First-principles data

At the HSE06 on r²SCAN geometries level, an O atom (neighbours Ga at 1.82 Å (which has 4 O), Zn at 1.99 Å (3 O), In at 2.11 Å (5 O); 3.1 Å from the defect) at an O vacancy with one H 2.5 Å away (charge 0; as H on metal; the missing O was bonded to 1 Ga and 2 Zn; the metals nearest to the vacant site are Ga at 1.7 Å, Zn at 1.8 Å, Zn at 2.2 Å, Ga at 3.5 Å and Zn at 3.6 Å) in amorphous InGaZnO4 of low density (5.24 g/cm³) (remark: a learned potential made the glass; this form is never the stable one in HSE06) shows a l = 0 component of the spin population in the atom's PAW augmentation sphere of 0.005 electrons and a p-orbital spin population in the atom's PAW sphere of 0.044 electrons.